DFT results

Q: What does r²SCAN give for B dopant at the fcc-Cu Σ7(111) twist GB (1 solute atom per 1.16 nm²) (remark: only its sign was checked against measurements)?
A: The change in Griffith work of interfacial separation per solute atom (Rice-Wang, negative if embrittling), solute at the energetically preferred site on either fracture surface is 0.25 eV and the segregation-induced change in ideal work of fracture per unit area, solute at its most stable site on either fracture surface is 0.03 J/m^2.

Task: estimate the r²SCAN+rVV10 on rescaled rev-vdW-DF2 geometries result for Zr substituting for one Si atom at a depth of 0.3 Å in Ni/Si-terminated NiSi(111) (lattice parameters b < a < c) (remark: the same calculation in rev-vdW-DF2 missed its lab check on pure metals).
Answer: reaction energy ΔE for host + Zr(s) → Zr-substituted host + Si(s) -0.61 eV and energy change on moving the impurity to this site from an equivalent site 4.9 Å below the surface -1.28 eV

Task: estimate the r²SCAN ΔSCF on r²SCAN+rVV10 geometries result for an O atom (bonded to S, and to W of the surface) of intact adsorbed MeSO3H on clean W(110) surface (adsorption density 0.88 nm⁻²) (remark: not checked against measurements; at best metastable, as a reacted form is lower).
Answer: core-level O 1s binding-energy shift (relative to O bonded to S in gaseous MeSO3H, 1.43 Å from its heavy neighbour, after adding the adsorbate-free surface's work function) -0.93 eV, initial-state part of the O 1s shift (relative to O bonded to S in gaseous MeSO3H, 1.43 Å from its heavy neighbour, after adding the adsorbate-free surface's work function) 1.84 eV and final-state (screening) part of the O 1s shift (relative to O bonded to S in gaseous MeSO3H, 1.43 Å from its heavy neighbour, after adding the adsorbate-free surface's work function) -2.77 eV

Task: estimate the r²SCAN with HSE06 band edges result for platinum incorporated on the aluminum sublattice in Al₇BN₈ [Cm, monoclinic] (ordered alloy, Wyckoff position 4b, coordinated by 4 N at an average distance of 1.90 Å).
Answer: zero-phonon line for hole capture in charge state -1 2.79 eV, relaxation energy E_rel (hole capture, initial charge -1) 1.06 eV, average phonon energy for hole capture in charge state -1 49 meV, lower limit of the Huang-Rhys parameter for hole capture at q = -1 21.4, crossing-point barrier for nonradiative multiphonon hole capture by the center in charge state -1 0.71 eV and luminescence band width at 300 K for capture of a hole by the defect with charge -1 0.62 eV

Q: What does PBEsol ΔSCF on r²SCAN+rVV10 geometries give for an O atom (bonded to C; O-C 1.15 Å; one of 2 alike) of intact adsorbed dicobalt hexacarbonyl tert-butylacetylene on bare RuAl(110) surface (adsorption density 1.00 nm⁻²) (remark: its lab check passed, but had no case like this; partly dissociated, with a bond stretched by over 18%; at best metastable, as a reacted form is lower; a charge-transfer final state, so the main line may lie higher)?
A: The O 1s core-level binding energy (CLBE, Fermi-level reference, aligned to one measured peak) is 532.25 eV.

Task: estimate the ωB97X-D3(BJ) result for the transition structure for the gas-phase insertion reaction between SiCl(CH₃)₃ and SiHCl to give CH₃Si(CH₃)₂SiHCl₂ (via the spin-singlet route).
Answer: length of the breaking Si–Cl bond 2.36 Å, MBO of the breaking Si–Cl bond 0.58, silicon–silicon separation in the developing bond 2.63 Å, MBO(Si–Si) for the bond being formed 0.53, Si-Cl distance (forming bond) 2.29 Å and Si–Cl Mayer bond order (forming bond) 0.69

Task: estimate the r²SCAN+rVV10 on rescaled r²SCAN geometries result for interstitial H in MoSi2 [I4/mmm] (most stable site, H next to 2 Si and 2 Mo, H taken from H2 gas) (remark: not checked against measurements).
Answer: E_sol (no ZPE) 1.20 eV and zero-point-corrected dissolution energy (zero-point term from r²SCAN) 1.28 eV

Task: estimate the LAK on r²SCAN geometries result for an O atom (bonded to 4 Zn at 1.89 to 1.98 Å) in amorphous In-Zn oxide (In:Zn = 1:5) (defect-free, quenched sample 3) (remark: such values missed their lab check; a learned potential made the glass).
Answer: ¹⁷O quadrupole coupling constant (C_Q) -1.18 MHz

Task: estimate the PBEsol on HSE06 geometries result for an O vacancy (charge +2; 0.5 Å into the amorphous HfO2 from the interface; nearest its centre are O at 1.3 Å, Hf at 1.7 Å and O at 1.9 Å) in a stack of amorphous HfO₂ on an amorphous Al₂O₃ substrate (remark: atoms' shifts narrowly missed their lab check; one small model of the interface; includes a wider rearrangement of the stack; atoms move off their sites).
Answer: defect-induced Al 2p core-level binding-energy shift without final-state effects, for an individual atom 2.7 Å from the defect centre 0.17 eV, initial-state contribution to the defect-induced O 1s binding-energy shift ΔEB of an individual atom 2.8 Å from the defect center (algebraically lower of 2 distinct shifts at that distance) -0.69 eV, initial-state contribution to the defect-induced O 1s binding-energy shift ΔEB of an individual atom 2.8 Å from the defect center (algebraically higher of 2 distinct shifts at that distance) 0.41 eV, defect-induced O 1s core-level binding-energy shift without final-state effects, for an individual atom 2.9 Å from the defect centre 0.06 eV, defect-induced O 1s core-level binding-energy shift without final-state effects, for an individual atom 3.0 Å from the defect centre 0.26 eV and defect-induced Hf 4f core-level binding-energy shift without final-state effects, for an individual atom 3.0 Å from the defect centre 0.08 eV

Task: estimate the LC-ωPBE-D3(BJ)/SMD//B3LYP-D4 result for the Ge-H bond cleavage of cluster GeH₂(SiH₃)-H (SiGe model) by OH⁻(aq) with N(CH₃)₄⁺(aq) (1 M pre-complexed etchant, +3 explicit H2O, associative route, alternative to the lowest route found) (remark: this method missed its lab check; ωB97M-V's barriers for Ge and SiGe are far above those from measured etch rates).
Answer: Gibbs free energy barrier at 25 °C (largest rise from the reactants or any preceding minimum) 123.3 kJ/mol

Q: What does rev-vdW-DF2//r²SCAN+rVV10 give for the etch step (*N)SiF3 + H(g) → *NH + SiF3(g) (H• breaking the last Si-N back bond, from the N side; once the site has reacted with 2 HF) on (0001) surface of β-Si₃N₄ terminated by F (6.0 nm⁻²) and NH (6.0 nm⁻²) (supercell cross-section 1.50 nm²) (remark: not checked against measurements)?
A: The energy of the separated products relative to the separated reactants is -0.06 eV.

Task: estimate the PBE0-D3(BJ)/SMD//B3LYP-D4 result for Si-H scission by F⁻ (aq., SiH(SiH₃)(OH)-H cluster for Si) (associative pathway, 3 additional explicit waters, etchant concentration 1 mol/L) (remark: this method missed its lab check; the change with temperature is unreliable).
Answer: log10 of the Eyring rate constant per bond (s⁻¹) at 80 °C and 1 M etchant -0.1